First-principles data

BiTeS2O(100) (No. 129), 11.8-Å-thick slab
functional: r²SCAN+rVV10
average DOS within approximately ±0.2 eV of the Fermi level: 0.262 states/eV per atom

Ni5AsTe2 (No. 139), 2D slab, 1-layer slab
functional: rev-vdW-DF2
average DOS within approximately ±0.2 eV of the Fermi level: 0.744 states/eV per atom

CrV4(10-11) (No. 166), 3.4-Å-thick slab
functional: r²SCAN+rVV10
average DOS within approximately ±0.2 eV of the Fermi level: 1.039 states/eV per atom

Sn4NiLa2(110) (No. 38), 8.0-Å-thick slab
functional: r2SCAN
average DOS within approximately ±0.2 eV of the Fermi level: 0.629 states/eV per atom

Mo4WNb(100) (No. 35), 4.7-Å-thick slab
functional: r2SCAN
average DOS within approximately ±0.2 eV of the Fermi level: 1.009 states/eV per atom

HfTaB4 (P6/mmm)
functional: r²SCAN+SOC
average DOS within approximately ±0.2 eV of the Fermi level: 0.210 states/eV per atom

In2Ag2Ba (No. 129)
functional: HSE06
average DOS within approximately ±0.2 eV of the Fermi level: 0.555 states/eV per atom

ZrMgSb2 (No. 164)
functional: MS-B86bl
average DOS within approximately ±0.2 eV of the Fermi level: 0.324 states/eV per atom
avg. Fermi velocity vF: 5.710 10⁵ m/s

Sn4AuNi(101) (No. 123), 3.7-Å-thick slab
functional: BEEF-vdW
average DOS within approximately ±0.2 eV of the Fermi level: 0.659 states/eV per atom

RuTi2Si2 (No. 127)
functional: r²SCAN+rVV10
average DOS within approximately ±0.2 eV of the Fermi level: 0.555 states/eV per atom

Pd8In (I4/mmm), (110) surface, 5.9 Å film
functional: r2SCAN
average DOS within approximately ±0.2 eV of the Fermi level: 1.199 states/eV per atom

Pt4Co2Fe3(100) (No. 12), 7.9-Å-thick slab
functional: BEEF-vdW
average DOS within approximately ±0.2 eV of the Fermi level: 0.915 states/eV per atom
spin polarization P close to the Fermi level: -55.03 %
highest spin moment of any atom: 3.056 μ_B

SrPd2Al (P63/mmc), (10-10) surface, 11.3 Å film
functional: GAM
average DOS within approximately ±0.2 eV of the Fermi level: 0.641 states/eV per atom

Ni3Ti5(110) (No. 123), 10.5-Å-thick slab
functional: HSE06
average DOS within approximately ±0.2 eV of the Fermi level: 0.641 states/eV per atom

HfSc2Ge2(100) (No. 127), 10.7-Å-thick slab
functional: AM05
average DOS within approximately ±0.2 eV of the Fermi level: 1.229 states/eV per atom

GaAuPd2Sc4(10-10) (No. 166), 5.4-Å-thick slab
functional: HSE06
average DOS within approximately ±0.2 eV of the Fermi level: 0.528 states/eV per atom